Computed values

CaNi2Ga2 in P4/nmm, (100) surface, 6.2 Å film by mBEEF → vacuum work function 3.94 eV
(10-10) BiCaCu surface in P-62m, t_film = 12.4 Å by r²SCAN+D3(BJ)-ATM → vacuum work function 2.47 eV
Fe2Ga2S5 in P63/mmc, isolated sheet, layer number N = 1 by r²SCAN (remark: not the ground state) → vacuum work function 4.16 eV
(110) AsNZr2 surface in P4/mmm, t_film = 10.1 Å by r²SCAN → vacuum work function 3.72 eV
(010) AgCrSrTe3 surface in P21/m, t_film = 4.2 Å by r²SCAN+rVV10 → vacuum work function 4.80 eV
(001) GeHfPt surface in Pnma, t_film = 7.6 Å by HISS+SOC → vacuum work function 3.62 eV
FeCo3 in R-3m, (11-20) surface, 3.7 Å film by PBEsol → vacuum work function 4.34 eV
(100) HfPtSr surface in P4/nmm, t_film = 9.3 Å by PBEsol → vacuum work function 3.15 eV